{"formula": "B-tantalum pentoxide", "sg": "C2/c", "case": "Ga substitutional on Ta (GaTa), 25% Ga", "measured": "undoped Ta2O5 (phase not stated): band gap 4.2 eV (300 K)", "xc": "HSE12s", "computed widest gap near the Fermi level [eV]": 3.049, "computed gap between filled and empty levels [eV]": 3.049, "net spin moment of the cell [μB]": 2, "largest spin moment on one atom [μB]": 0.759}
{"formula": "Zn3Ga2Ge3N8", "sg": "P-4", "case": "P substitutional on N (PN) (next to 1 Ga, 2 Ge and 1 Zn), 1 in 16", "xc": "hybrid DFT (HSE06)", "computed widest gap near the Fermi level [eV]": 2.109, "computed gap between filled and empty levels [eV]": 2.109}
{"formula": "BaSn2F5I", "sg": "Pmma", "xc": "hybrid DFT (HSE06)", "computed widest gap near the Fermi level [eV]": 3.197, "computed gap between filled and empty levels [eV]": 3.197}
{"formula": "Na2ZrSe3", "sg": "C2/m", "case": "Mg substitutional on Na (MgNa) (site 1 of 3), 1 in 12", "xc": "RS-DDH", "computed widest gap near the Fermi level [eV]": 1.386, "largest spin moment on one atom [μB]": 0.135}